SevenNet-l3i5 (machine-learned potential) run on monoclinic Al2 Ge2 O7 [C2/m] finished: G_VRH = 64.62 GPa, E_VRH = 170.8 GPa, isotropic Poisson ratio (VRH) = 0.322, speed of sound (longitudinal, polycrystalline) = 7.601 km s⁻¹, transverse wave speed cT in a polycrystalline solid = 3.898 km s⁻¹, Debye temperature ΘD from the average sound velocity = 583.7 K
PET-OMAD-S (machine-learned potential) run on Nb2AsP [Pc] finished: G_VRH = 83.03 GPa, E_VRH = 213.6 GPa, highest Γ-point phonon frequency of the simulation cell = 352.4 cm^-1, NbAs–NbP mixing energy (I41md endmembers as reference) = 16.38 meV atom⁻¹, isotropic Poisson ratio (VRH) = 0.286, speed of sound (longitudinal, polycrystalline) = 6.129 km s⁻¹